Simulation summary

[HISS] an O vacancy with added N near the interface of amorphous SiO2 on amorphous InGaZnO4, 1.2 Å into the amorphous InGaZnO4 from interface 2 (remark: one site in one model; includes a wider rearrangement of the stack; a lower structure may be missing; an unsure charge correction; not checked against measurements): dissociation energy for release of a free N atom, EF = E_VBM of a-InGaZnO4 = 9.60 eV
[r2SCAN+rVV10] (Ca, Ti) co-doped layered hexagonal AlN with 8.33% Ca and 8.33% Ti on the cation sites, layers held flat, clamped to the wurtzite phase's (0001) plane at -3% biaxial strain, one quasi-random Al40Ca4Ti4N48 cell: CN_eff(Al) = 3.2, average bond distance of Al to its bonded neighbors = 1.774 angstrom, CN_eff(Ca) = 4.0, average bond distance of Ca to its bonded neighbors = 2.112 angstrom, CN_eff(Ti) = 3.7, average bond distance of Ti to its bonded neighbors = 1.866 angstrom
[RPBE//r2SCAN+rVV10] initially bare Ir(100), after adsorbing 3.4 I per nm², reaction 1/2 I2(g) → I(surface), 1.18 nm² cell (remark: r2SCAN+rVV10 missed its lab check): mean energy of reaction for building up this coverage from zero = -1.67 eV, mean reaction energy between 0.9 nm⁻² and this coverage = -1.63 eV
[optB86b-vdW on r2SCAN geometries] orthorhombic iridium monosilicide in Pnma, vacancy-mediated migration of Ni, on Ir's site, paired with a vacancy of Ir, axes b < a < c (remark: not checked against measurements): solute–vacancy binding energy (positive = attractive) = 0.01 eV
[HSE] monoclinic ZrO2 in P21/c, Ga on Zr's site next to Ga on Zr's site, charge -1, spin 1/2, about C1 symmetry, nucleus: O with 2 Zr at 2.02 to 2.04 Å and 1 Ga at 2.07 Å, 2.56 Å from the atom with the most spin (remark: this charge is never the stable one): p contribution to the site's PAW-sphere spin magnetisation = 0.039 electrons
[GGA-PBEsol] β-Si3N4(10-10) (NH2: 4.5 nm⁻², NH: 4.5 nm⁻²), band of the N-H stretch of hydrogen-bonded NH bonded to two Si (one mode per cell) at the reacting site after the step N-H* + SiMe3(NMe2) → N-SiMe3* + HNMe2, 1.3 nm² cell (remark: not checked against measurements; the product may have lower forms; rough, from few k-points): absolute IR intensity A per cell (E ∥ surface, both directions summed) = 460 km/mol
[r²SCAN] magnesium at a Σ = 19 (331)[1-10] symmetrical tilt boundary in an fcc aluminum bicrystal, substituting on the most open Al site, one solute atom per 0.87 nm² (remark: this method missed its lab check): E_seg relative to a substitutional site in bulk Al (negative if bound) = -0.26 eV
[r2SCAN-D4/SMD//B3LYP-D4] oxidation of the Zn–Se bond in the ZnSe cluster model Zn(OH)(H2O)2-SeH by H2O2 in aqueous solution, 3 further explicit waters, etchant at 1 mol/L, multistep oxidation (remark: this method missed its lab check; the metal has fewer neighbors than in many solids, so may react far more easily than its film; the metal may hold too few waters; ωB97M-V's barriers on metals are below measured ones): activation free energy at 25 °C (largest rise from the reactants or any earlier minimum) = 63.4 kJ mol⁻¹, log10(k_Eyring/s⁻¹) per bond at 25 °C with 1 mol/L etchant = 1.7
[r2SCAN ΔSCF on r2SCAN+rVV10 geometries] OH-terminated α-cristobalite SiO2(101) bearing 4.9 single Si–OH groups per square nanometer, C atom (in C6H17N2OZr; bonded to 3 H and N; C-N 1.44 Å) of the adsorbed product of the step O-Zr(NEtMe)3* + H2O → O-Zr(NEtMe)2(OH)* + HNEtMe (earlier: Zr(NEtMe)4 binds at O-H and loses NEtMe as HNEtMe), coverage 0.61 per nm² (remark: not checked against measurements; the product may have lower forms): carbon 1s core-level binding-energy shift relative to gas-phase TEMAZ C bonded to 3 H and N, averaged over 4 atoms = -0.09 eV, initial-state part of the C 1s shift (relative to C bonded to 3 H and N in gaseous Zr(NEtMe)4, a mean over 4 such atoms) = 0.23 eV, final-state (screening) part of the C 1s shift (relative to C bonded to 3 H and N in gaseous Zr(NEtMe)4, a mean over 4 such atoms) = -0.32 eV
[PBE0-D3(BJ) on r2SCAN+rVV10 geometries] amorphous GeS2, reaction S-S + HBr → S-Br + H-S of one molecule with one S-S bond, mean over 3 typical bonds (remark: the same calculation in r2SCAN+rVV10 missed its lab check on reaction energies; a learned potential made the glass; many such bonds gave no path): reaction energy ΔE referenced to the isolated molecule and the bare glass, negative if favorable = 0.35 eV
[LC-ωPBE-D3(BJ)/SMD//B3LYP-D4] cleavage of the Sc–O bond by aqueous OH⁻ in the ScCl2(H2O)-OSc(OH)2(H2O) cluster model of Sc2O3, 3 further explicit waters, etchant at 1 mol/L, hydrolysis (remark: this method missed its lab check; includes the metal's uptake of water; the metal may hold too few waters; forms with a further bridge, which can be much lower, were left out): reactant-complex free energy at 25 °C, referenced to the free reactants = -122.6 kJ mol⁻¹, relative Gibbs free energy of the Sc–O cleavage TS at 25 °C (separated reactants = 0) = -72.5 kJ mol⁻¹, ΔG of the product complex vs. separated reactants (25 °C) = -88.8 kJ mol⁻¹
[r2SCAN ΔSCF on r2SCAN+rVV10 geometries] bare Ru(0001), surface Ru atom (bonded to 9 Ru, and to N of the adsorbate; 0.2 Å above the adsorbate-free surface's top heavy atom) beside intact adsorbed Hf(NEt2)4, coverage 0.63 per nm² (remark: its lab check passed, but had no case like this): BE(Ru 3d5/2) relative to the Fermi edge with single-line experimental calibration = 279.76 eV, Ru 3d5/2 relative binding energy (substrate line set to zero) = -0.24 eV, initial-state contribution to the Ru 3d5/2 core-level shift relative to the substrate peak = -0.20 eV, final-state (screening) contribution to the Ru 3d5/2 binding energy shift from the substrate line = -0.04 eV
[r²SCAN] GaAs in F-43m, B on Ga's site at the As core of the 30° Shockley partial, Burgers vector 1/6⟨112⟩, line along ⟨110⟩, glide plane (111), core structure: glide set, with its core atoms paired along the line, one defect per 16.0 Å of line: B nearest-neighbour distance at the dislocation core (q = 0) = 2.11 angstrom, Loewdin partial charge of the boron atom at the dislocation core, for overall defect charge 0 = -0.39 e, distance r from the core center, most stable site, charge state 0 = 6.7 angstrom, percentage excess in Voronoi volume, in the pristine core, at its preferred site in charge state 0 = -2.8 %
[DD-PBE0 on HSE06 geometries] hexagonal gallium nitride, substitutional Pt on the Ga site, charge +1, spin 1, about Cs symmetry, nucleus: Ga with 4 N at 1.94 to 1.95 Å, 3.28 Å from the atom with the most spin, mean of 2 alike (remark: the ground state is unsure; rough, as it's sensitive to the k-mesh; the isotropic part lacks core polarization): Fermi contact term for ⁶⁹Ga = -8.57 MHz, b(⁶⁹Ga) (axial hf term, A∥ = a + 2b) = 1.23 MHz
[r²SCAN] cubic RuTi in Pm-3m, N_i diffusion, at the highest saddle for diffusion in three dimensions, N next to 2 Ti and 4 Ru: Bader charge on N = -1.32 e, N Bader volume = 8.6 Å^3
[PBEsol on r2SCAN+rVV10 geometries] a free-standing (100) film of 8 cation layers cut from tetragonal (P42/nmc) Hf0.5Zr0.5O2, indexed on a 3.6 × 3.6 × 5.2 Å cell, Hf and Zr in alternate planes, with 1 × (O replaced by NH) on each face per 37 Å² cell (remark: not checked against measurements; it may have no barrier to the lower form; only metastable): surface formation energy (mean of both faces, relative to the crystal and free NH3 and H2O at 0 K) = 1.86 J/m2, E_form referenced to monoclinic P21/c bulk and free molecular NH3 and H2O at 0 K = 645.2 meV per cation
[LDA on r2SCAN+rVV10 geometries] cubic AlN (100) slab model (rock salt, Fm-3m, 8 cation layers, no substrate), 2×2 cell, with 2 H2O taken up on each face per 32 Å² cell (remark: the same calculation in r2SCAN+rVV10 missed its lab check; it may have no barrier to the lower form; only metastable): surface formation energy (mean of both faces, relative to the crystal and free H2O at 0 K) = -0.61 J/m2, ΔE_ads per H2O vs. the bare slab (exothermic if negative) = -2.355 eV
[DD-RSH-CAM] zinc blende ZnS, substitutional Hf on the Zn site: no-phonon line energy for hole trapping by the defect in charge state +1 = 2.56 eV, Franck-Condon shift dFC for capture of a hole by a center of charge +1 = 0.39 eV, mean phonon energy of the q → q + 1 hole-capture transition with q = +1 = 39 meV, lower bound on the electron–phonon coupling strength (Huang–Rhys S) for hole capture at defect charge +1 = 10.0, classical energy barrier for hole capture by multiphonon emission at charge +1 = 3.04 eV, vertical emission energy for radiative hole capture by the +1 state = 2.17 eV
[LAK] Mo on Hf's site in a stack of monoclinic HfO2(010) between Mo(110) electrodes, 10.4 Å from the electrode's outer plane at interface 1, in the monoclinic HfO2, at a site bonded to 7 O, 9.4×10¹³ per cm² (remark: one site in one model): stable charge state for EF at the electrode Fermi level = -1 e, number of electrons donated to the metal gate by the defect, Bader partitioning = -0.26, Bader effective charge of the Mo atom (negative = electrons gained) = 1.99 e
[r2SCAN-D4/SMD//B3LYP-D4] wet-etch step in which aqueous F⁻ breaks the Sc-O bond of the Sc2O3 cluster model ScCl2(H2O)-OSc(OH)2(H2O), 3 further explicit waters, etchant at 1 mol/L, an alternative to the lowest path found, a path on which the metal first binds the new group (remark: this method missed its lab check; the metal has fewer neighbors than in many solids, so may react far more easily than its film; the metal may hold too few waters; ωB97M-V's barriers on metals are below measured ones; forms with a further bridge, which can be much lower, were left out): activation free energy at 25 °C (largest rise from the reactants or any earlier minimum) = 50.7 kJ mol⁻¹
[r2SCAN-D4//ωB97X-D3(BJ)] the reactant complex of the gas-phase protolysis RuCl4 + (CH3)3CNH2 → Ru((CH3)3CNH)Cl3 + HCl, singlet (remark: not checked against measurements; a ground state's spin is unsure; spin-contaminated): enthalpy minus the summed enthalpies of the isolated reactants, all at 298 K = -110.9 kJ mol⁻¹
[r2SCAN+rVV10//rev-vdW-DF2] SiH3 adsorbed on Si-terminated MnP-type RhSi(011) (axes b < a < c) precovered with 12.6 Si per nm², 1.58 nm² cell (remark: the same calculation in rev-vdW-DF2 missed its lab check on clean surfaces; an adsorbed state may be short-lived; the search may have missed a lower arrangement of the layer): adsorption energy difference from the bare surface (positive if weaker) = 0.52 eV
[PBEsol on HSE06 geometries] beta-Ga2O3 in C2/m, Tc on Ga's site, charge +1, spin 3/2, on the Ga site with 6 O at a mean 2.00 Å, about Cs symmetry, nucleus: Ga with 4 O at 1.82 to 1.89 Å, 3.36 Å from the atom with the most spin (remark: the isotropic part lacks core polarization): Fermi contact term for ⁶⁹Ga = 17.5 MHz, b(⁶⁹Ga) (axial hf term, A∥ = a + 2b) = 1.16 MHz
[RPBE//rev-vdW-DF2] the reaction Al(hfac)(CH3)* → Al(hfac)* + CH3* on Rh(100), hfac: hexafluoroacetylacetonate: activation barrier relative to the adsorbed reactant = 0.90 eV
[HSE] sapphire (alumina), substitutional Cl on the O site neighboring substitutional Zr on the Al site, charge 0, spin 1, about C1 symmetry, nucleus: Al with 5 O at 1.77 to 2.04 Å and 1 Cl at 2.11 Å, 4.0 Å from the atom with the most spin (remark: the ground state is unsure; the isotropic part lacks core polarization): smallest-magnitude principal value of the ²⁷Al hyperfine tensor = 32.8 MHz, intermediate-magnitude principal value of the ²⁷Al hyperfine tensor = 32.9 MHz, aluminum-27 A-tensor principal value with the largest magnitude = 37.9 MHz
[HSE] arsenic dangling bond with three Ga neighbours plus an added H atom, near the interface of a HfO2 on GaAs(110) stack, 1.1 Å into the GaAs from interface 2, the lower (110) face of GaAs against HfO2 (remark: one site in one model; one charge is only metastable; a lower structure may be missing; a nearby site is lower; a lower state of another sort isn't counted; includes a wider rearrangement of the stack; its depth differs with its charge; this method missed its lab check): ε(0/-2) − E_VBM, GaAs = 1.46 eV
[ωB97X-D3(BJ)] the gas-phase abstraction Pt(CH3)2(CO)2 + NH2 → Pt(CH2)(CH3)(CO)2 + NH3: length of the first reactant's carbon–hydrogen bond undergoing reaction = 1.10 angstrom, C–H Mayer bond order in the first reactant (reacting bond) = 0.95, Pt Hirshfeld charge (first reactant) = 0.27 e, Hirshfeld charge of the reaction-site C atom in the first reactant = -0.26 e
[r²SCAN] amorphous In-Zn oxide (In:Zn = 1:3), O atom (bonded to 4 Zn; 3.27 Å from the defect) at an O vacancy (charge +2; the missing O was bonded to 2 In and 2 Zn; nearest metals Zn at 2.1 Å, Zn at 2.5 Å, In at 2.5 Å, Zn at 2.9 Å and In at 2.9 Å) (remark: such values missed their lab check; a learned potential made the glass; includes a lasting rearrangement of the glass): C_Q(¹⁷O) = 2.59 MHz, EFG asymmetry parameter η = 0.68
[r2SCAN-D4//rev-vdW-DF2] gaseous WC4F6O4 in the saturated vapor over solid W2(O2CCF3)4, molecules joined by long bonds, space group P-1, 1 formula unit per primitive cell, hypothetical packing copied from the Mo analogue (remark: the same calculation in rev-vdW-DF2 missed its lab check on differences between like compounds; melting and decomposition are ignored; this method overstates metal-organics' vapor pressures, on average over tenfold; a very soft mode may overstate the entropy and pressure): gas-phase mole fraction at the 1 Torr saturation temperature = 1.8e-33
[r²SCAN] amorphous phase of In-Ga-Zn-O with 1:1:2 cation stoichiometry, Zn atom (bonded to 4 O; 2.55 Å from the defect) at an O vacancy (charge +2; the missing O was bonded to 1 Ga and 2 Zn; nearest metals Zn at 2.4 Å, Zn at 2.5 Å, Ga at 3.0 Å, Zn at 3.1 Å and Ga at 3.3 Å) (remark: not checked against measurements; a learned potential made the glass; without the cell's charged background, about 0.2 eV higher per unit of positive charge; with the core hole its sign may differ): Zn 1s BE shift (initial state only) vs. mean Zn BE of the defect-free film = 0.70 eV, ΔEB(Zn 1s, initial state) with respect to the same site in the defect-free cell = 0.66 eV
[r²SCAN] RuAl in Pm-3m, Be on Al's site: Bader charge on Be = 1.48 e, local magnetic moment on Be = 0 Bohr magnetons, d_min(Be-Ru) = 2.52 angstrom, d_min(Be-Al) = 3.00 angstrom
[r²SCAN] amorphous indium-gallium oxide (1:5 In:Ga), Ga atom (bonded to 4 O; 2.99 Å from the defect) at an O vacancy with two H 3.9 and 4.1 Å away (charge 0; as two H on metals; the missing O was bonded to 3 Ga; the metals nearest to the vacant site are Ga at 2.1 Å, Ga at 2.1 Å, Ga at 2.8 Å, Ga at 2.9 Å and Ga at 2.9 Å) (remark: not checked against measurements; a learned potential made the glass; includes a lasting rearrangement of the glass; with the core hole its sign may differ): Ga 1s BE shift (initial state only) vs. mean Ga BE of the defect-free film = -0.26 eV, ΔEB(Ga 1s, initial state) with respect to the same site in the defect-free cell = -0.34 eV